Calculated properties

r2SCAN+rVV10 run on (101)-oriented alpha-cristobalite SiO₂ with 4.9 Q3 Si-OH surface sites per nm², band of the O-H stretch of weakly hydrogen-bonded OH bonded to Si (the higher in wavenumber of 2 such; one mode per cell) at the reacting site before the step O-SiMe3* + AlMe2(OiPr) → O-AlMe(OiPr)* + SiMe4 (earlier: SiMe3(NMe2) binds at O-H and loses NMe2 as HNMe2), 1.6 nm² cell (remark: such values missed their lab check in r2SCAN+rVV10; rough for a hydrogen-bonded group) finished: anharmonicity-corrected wavenumber (Morse model) = 3565 cm⁻¹